According to r²SCAN, ScMoO<sub>2</sub> (P2/c) has a volume of 13.3 Å³ per atom.

At the r²SCAN level, Ti<sub>3</sub>Nb<sub>2</sub>Ga<sub>3</sub> (P6<sub>3</sub>/mcm) shows a bulk modulus of 141 GPa.

At the HSE level, a V<sub>O</sub><sup>0</sup> center in O3-NaScO<sub>2</sub> (O-rich) shows a formation energy of 6.84 eV.

At the r²SCAN level, Zr<sub>5</sub>BN<sub>4</sub> (I4/m) (remark: −1.55 eV on another face) shows an adsorption energy of OH by r2SCAN of -1.331 eV.

At the r²SCAN level, low-pressure Mg<sub>3</sub>BN<sub>3</sub> shows a shear modulus of 42 GPa and a Young's modulus of 110 GPa.

According to r²SCAN, Ca2AsBr (R-3m) has a volume of 28.3 Å³ per atom.

At the r²SCAN+rVV10 level, the (0001) surface of Sr2SBr2 (P-3m1) shows an ionization potential of 7.45 eV.

At the r²SCAN+rVV10 level, Sb(TeO<sub>3</sub>)Cl (Pnma) shows a formation energy of -1.26 eV per atom.